Simulation summary

## FePt<sub>2</sub> (P-62m, #189)
r2SCAN results
lattice parameter a: 7.392 Å
lattice parameter c: 2.748 Å
density: 17.09 g/cm3
average nearest-neighbour interatomic distance: 2.633 Å
smallest interatomic separation: 2.589 Å

## TiNb<sub>2</sub>Ru<sub>3</sub> (P-3m1, #164)
r2SCAN results
lattice parameter a: 4.426 Å
lattice parameter c: 5.425 Å
density: 9.689 g/cm3
average nearest-neighbour interatomic distance: 2.681 Å
smallest interatomic separation: 2.668 Å

## Cd<sub>3</sub>ZnTe<sub>4</sub> (Pm, #6), indium-on-cadmium substitution (site 1 of 3), 1 in every 12 substituted
r2SCAN results
lattice parameter a: 7.504 Å
cell parameter along the b axis: 4.551 Å
lattice parameter c: 7.938 Å
avg. dopant–NN distance (4 neighbors): 2.920 Å
atomic volume change ΔΩ/Ω<sub>0</sub>: 1.167 %

## Ba<sub>3</sub>Pt<sub>7</sub>Cu<sub>2</sub> (R-3m, #166)
r2SCAN results
lattice parameter a: 5.579 Å
lattice parameter c: 26.29 Å

## D022 TaPd<sub>3</sub>
r2SCAN results
lattice parameter a: 3.895 Å
lattice parameter c: 8.005 Å
experiment: a = 3.88, c = 7.978 Å (D022)

## U<sub>2</sub>SbN<sub>2</sub> (P-3m1, #164)
PBEsol results
lattice parameter a: 3.814 Å
lattice parameter c: 7.139 Å
density: 11.55 g/cm3
average nearest-neighbour interatomic distance: 2.407 Å
smallest interatomic separation: 2.232 Å
experiment: U2SbN2 ((Na0.25Bi0.75)2O2Cl type, I4/mmm): density 11.116 g/cm³ (X-ray density)

## K<sub>2</sub>PtBr<sub>4</sub> (P4/mmm, #123), selenium-on-bromine substitution, 1 in every 16 substituted
HSE06 results
lattice parameter a: 7.515 Å
lattice parameter c: 4.391 Å
mean distance between the dopant and the closest atom: 2.341 Å
atomic volume change ΔΩ/Ω<sub>0</sub>: 0.330 %

## 1T-VSe2 (P-3m1), Al substituting for V, 1 in 9
r²SCAN+D3(BJ) results
lattice parameter a: 3.430 Å
lattice parameter c: 5.990 Å
avg. dopant–NN distance (6 neighbors): 2.502 Å
atomic volume change ΔΩ/Ω<sub>0</sub>: 0.263 %

## In<sub>3</sub>SbTe<sub>2</sub> (P-3m1, #164)
r2SCAN results
lattice parameter a: 4.359 Å
lattice parameter c: 10.72 Å

## Fe2GaSi (P4/mmm), As substituting for Si, 1 in 8
r2SCAN results
lattice parameter a: 2.779 Å
lattice parameter c: 5.676 Å
avg. dopant–NN distance (8 neighbors): 2.366 Å
atomic volume change ΔΩ/Ω<sub>0</sub>: 0.801 %

## Zr3Ru4Ga (R-3m), Sn substituting for Ga, 1 in 4
r2SCAN results
lattice parameter a: 4.534 Å
lattice parameter c: 22.25 Å
avg. dopant–NN distance (14 neighbors): 2.962 Å
atomic volume change ΔΩ/Ω<sub>0</sub>: 1.084 %

## matlockite-type BaFBr (P4/nmm), Se substituting for Br, 1 in 8
r2SCAN results
lattice parameter a: 4.514 Å
lattice parameter c: 7.521 Å
avg. dopant–NN distance (9 neighbors): 3.400 Å
atomic volume change ΔΩ/Ω<sub>0</sub>: 0.499 %

## Nb2Ru6B (Fm-3m), W substituting for Nb, 1 in 8
r2SCAN results
lattice parameter a: 7.892 Å
avg. dopant–NN distance (12 neighbors): 2.762 Å
atomic volume change ΔΩ/Ω<sub>0</sub>: -0.330 %

## K<sub>3</sub>H<sub>2</sub>GeNO<sub>3</sub> (P-1, #2)
HSE06 results
lattice parameter a: 6.411 Å
cell parameter along the b axis: 6.726 Å
lattice parameter c: 7.219 Å

## OsSi (Pm-3m, #221), copper-on-osmium substitution, 1 in every 16 substituted
r2SCAN results
lattice parameter a: 2.935 Å
avg. dopant–NN distance (8 neighbors): 2.518 Å
atomic volume change ΔΩ/Ω<sub>0</sub>: -0.106 %

## B3 BeS, bismuth-on-beryllium substitution, 6.25% Bi-doped
r2SCAN results
lattice parameter a: 4.976 Å
avg. dopant–NN distance (4 neighbors): 2.651 Å
atomic volume change ΔΩ/Ω<sub>0</sub>: 6.480 %

## PbSe<sub>2</sub> (I4/mcm, #140), nitrogen-on-selenium substitution, 1 in every 16 substituted
r2SCAN results
lattice parameter a: 6.372 Å
lattice parameter c: 7.796 Å
mean distance between the dopant and the closest atom: 1.901 Å
atomic volume change ΔΩ/Ω<sub>0</sub>: -3.360 %

## Pd<sub>8</sub>InSn<sub>2</sub> (Immm, #71)
r2SCAN results
lattice parameter a: 4.132 Å
cell parameter along the b axis: 7.331 Å
lattice parameter c: 12.20 Å

## LaZrSi (P4/nmm)
r2SCAN results
lattice parameter a: 4.325 Å
lattice parameter c: 8.067 Å
density: 5.684 g/cm3
average nearest-neighbour interatomic distance: 2.973 Å
average distance from Zr to its 8 nearest neighbors: 2.954 Å

## La5SnGe2 (Fmmm)
r2SCAN results
lattice parameter a: 11.85 Å
cell parameter along the b axis: 11.85 Å
lattice parameter c: 14.27 Å

## La<sub>2</sub>Pd<sub>4</sub>AuSb<sub>3</sub> (C222, #21), cadmium-on-antimony substitution (4-fold site), 1 in every 9 substituted
r2SCAN results
lattice parameter a: 6.415 Å
cell parameter along the b axis: 6.446 Å
lattice parameter c: 10.80 Å
avg. dopant–NN distance (4 neighbors): 2.786 Å
atomic volume change ΔΩ/Ω<sub>0</sub>: -0.191 %

## Zr3MoSi2 (Pmc21)
PBEsol results
lattice parameter a: 3.468 Å
cell parameter along the b axis: 8.998 Å
lattice parameter c: 6.906 Å

## HfVTa2Ge2 (I4mm)
r2SCAN results
lattice parameter a: 3.813 Å
lattice parameter c: 14.25 Å
density: 11.81 g/cm3
average nearest-neighbour interatomic distance: 2.668 Å
average distance from V to its 5 nearest neighbors: 2.721 Å

## SrBi<sub>2</sub>ZrO<sub>6</sub> (R3, #146), antimony-on-bismuth substitution (site 2 of 2), 1 in every 8 substituted
HSE06 results
lattice parameter a: 6.071 Å
lattice parameter c: 15.63 Å
atomic volume change ΔΩ/Ω<sub>0</sub>: 2.633 %

## Ni<sub>4</sub>Cu<sub>3</sub>Al<sub>7</sub> (Amm2, #38), germanium-on-aluminum substitution (site 2 of 7), 14.3% Ge-doped
r2SCAN results
lattice parameter a: 2.934 Å
cell parameter along the b axis: 4.101 Å
lattice parameter c: 28.65 Å
avg. dopant–NN distance (8 neighbors): 2.497 Å
atomic volume change ΔΩ/Ω<sub>0</sub>: 0.982 %

## MgCu2SiSe4 (Pmn21), Sb substituting for Se (site 1 of 3), 1 in 16
r2SCAN results
lattice parameter a: 7.922 Å
cell parameter along the b axis: 6.874 Å
lattice parameter c: 6.559 Å
avg. dopant–NN distance (4 neighbors): 2.581 Å
atomic volume change ΔΩ/Ω<sub>0</sub>: 1.641 %

## SrMgPdSi<sub>2</sub> (I-4m2, #119), platinum-on-palladium substitution, 1 in every 5 substituted
r2SCAN results
lattice parameter a: 4.268 Å
lattice parameter c: 10.81 Å
avg. dopant–NN distance (4 neighbors): 2.567 Å
atomic volume change ΔΩ/Ω<sub>0</sub>: -0.418 %

## Ta2O5 (Cmmm), Ru substituting for Ta, 1 in 8
HSE06 results
lattice parameter a: 3.840 Å
cell parameter along the b axis: 12.91 Å
lattice parameter c: 3.833 Å
avg. dopant–NN distance (6 neighbors): 1.935 Å
atomic volume change ΔΩ/Ω<sub>0</sub>: -1.139 %

## Hf<sub>4</sub>Ti<sub>3</sub>CN<sub>6</sub> (R3m, #160)
r2SCAN results
lattice parameter a: 3.148 Å
lattice parameter c: 53.26 Å

## Sr3Ag2Ga7 (C2/m)
r2SCAN results
lattice parameter a: 9.926 Å
cell parameter along the b axis: 5.731 Å
lattice parameter c: 9.610 Å

## Mg<sub>3</sub>ZrCu<sub>4</sub> (R-3m, #166)
r2SCAN results
lattice parameter a: 4.455 Å
lattice parameter c: 21.99 Å

## 211 MAX phase Ta<sub>2</sub>AlC, scandium-on-tantalum substitution, 1 in every 16 substituted
r2SCAN results
lattice parameter a: 3.084 Å
lattice parameter c: 13.96 Å
avg. dopant–NN distance (3 neighbors): 2.236 Å
atomic volume change ΔΩ/Ω<sub>0</sub>: 0.693 %